Computed values

Cu2WP2Cl2 (space group Fmm2), nanosheet, 4 monolayers; r2SCAN+D3(BJ) (remark: doubtful); work function φ: 3.77 eV
LiBaBi (space group P-6m2), (11-20) slab, 9.7 Å thick; PBE+rVV10L; ionisation energy: 2.83 eV
Si2N2O (space group Cmc21), neutral Si vacancy, 30-atom cell; DFT-PBE; net spin magnetisation per cell: 4 μ_B; maximum spin magnetic moment on a single atom: 0.606 μ_B
Mo3InTe3 (space group P63/m); PBEsol0; calculated HOMO-LUMO energy gap ΔE_HL: 0.000 eV
PtPdTe4 (space group P21/c), (001) slab, 9.8 Å thick; LAK (remark: doubtful: it includes the strain energy of another functional's geometry); surface formation energy: 0.03 J m⁻²
HfTiN2 (space group C2/m); DFT-PBEsol; mean density of states in a window of roughly ±0.4 eV centred on E_F: 0.389 states/eV per atom
Mg2Zn6S6SeTe (space group Cm); DFT-PBE; hole eff. mass (directional harmonic avg.): 0.479 m_0; ΔE_mix vs. Cm Zn8S6SeTe and Cm Mg8S6SeTe: 29.25 meV/atom
chalcopyrite CuAlTe2; DFT-PBEsol; calculated minimum direct band gap: 0.959 eV [lab value: band gap 2.06 eV (approximate)]
RuNi (space group R-3m), Pt_Ni center, -0.8% biaxial strain in the (0001) plane (cubic {111}), 25% Pt substitution; DFT-r2SCAN; mean density of states in a window of roughly ±0.4 eV centred on E_F: 1.275 states/eV per atom
hexagonal La2O2S (space group P-3m1); DFT-r2SCAN; lattice parameter a: 4.054 Å; unit-cell edge length c: 6.955 Å; crystallographic density D_x: 5.734 g/cm³; average nearest-neighbor distance: 2.541 Å; minimum interatomic distance: 2.415 Å [lab value: a = 4.051, c = 6.943 Å (hexagonal), density 5.87 g/cm³ (293 K)]
Ga3PBi2 (space group Imm2), (100) slab, 8.5 Å thick; r2SCAN+SOC (remark: doubtful: it includes the strain energy of another functional's geometry); surface formation energy: 0.43 J m⁻²
ZnS (space group Cm), In_Zn center (site 3 of 6), 1/18 substitution; DFT-PBE; lattice parameter a: 6.716 Å; lattice parameter b: 3.879 Å; unit-cell edge length c: 19.21 Å; average bond length at the dopant site (4 nearest neighbors): 2.637 Å; volumetric strain based on volume per atom: 2.514 %